We ran DFT (r2SCAN) on N-doped Σ3 (111)[1$\bar{1}$0] symmetric tilt grain boundary of fcc Cu (solute replacing Cu at 0.9 Å from the GB plane, coverage of 1 atom per 0.66 nm²) (remark: this method missed its lab check; the solute relaxes over 1 Å off that site) and found that its segregation energy with respect to the interstitial solute in bulk Cu (negative if bound) is 0.76 eV.